First-principles data

Compound & Space group & Case & Functional & Remark & Result \\
\hline
W & Im-3m & (110) surface, 4.5 Å film & DFT-PBE & - & N(E) within ~0.2 eV of E$_{F}$ 0.973 states/eV per atom \\
(0001) hcp Gd surface & #194 & 8.7 Å thick film & DFT-r2SCAN & doubtful & N(E) within ~0.2 eV of E$_{F}$ 1.177 states/eV per atom; spin polarization near the Fermi level 46.57 % \\